Computed values

DFT (PBEsol) gives Rh-site Cu in Al$_7$Rh$_2$Ru$_5$ (space group No. 10) (1-in-4 replacement) a substitutional energy of 1.12 eV.